* Cl substituting for Ni at the Σ3 (112)[1-10] symmetric tilt grain boundary in CsCl-type NiAl, 1.24 solute atoms per nm²: r2SCAN closest Cl-Ni approach 2.20 Å, closest Cl-Al approach 2.45 Å, dilation normal to the GB plane relative to the clean GB 0.08 Å
* the aqueous cleavage of the Al-N bond of [Al(OH)3-NH2]⁻ (a cluster model of AlN in an alkali) by H2O2 (keeping its O-O bond), 3 further explicit waters, etchant at 1 mol/L, a path on which the metal first binds the new group: ωB97M-V/SMD//B3LYP-D4 (remark: this method missed its lab check; includes the metal's uptake of water; the metal may hold too few waters) G(reactant complex) − G(separated reactants) at 25 °C -55.0 kJ/mol, ΔG‡(TS1) vs. separated reactants (Al–O formation, 25 °C) -12.2 kJ/mol, Gibbs free energy of the intermediate (bond intact, new non-water ligand on the metal) relative to the separated reactants at 25 °C -57.9 kJ/mol, free energy of the second transition state (Al–N bond breaking) relative to the isolated reactants at 25 °C -45.0 kJ/mol, Gibbs free energy change from the separated reactants to the product complex at 25 °C -63.8 kJ/mol
* Mo [Im3̄m], randomly located hydrogen interstitial defects (H_i), N_defects/N_sites = 12.0/100: PBEsol RMS atomic displacement from lattice sites 0.06 Å, largest principal strain against the perfect crystal at equal volume (in any cell, uncertain by up to 2 points) 0.2 %, mean coordination number (CN) of an interstitial with Mo atoms 4
* monoclinic HfO2 [P21/c], Cu on Hf's site, net spin 2 μB at charge +1 and 1 μB at charge 0: HSE06 (remark: the same atoms are lower as another defect; the spin is unsure; the host also self-traps holes; such barriers missed their lab check, and real ones can be far lower) classical h⁺ capture barrier (CCD curve crossing, q_initial = 0) 0.10 eV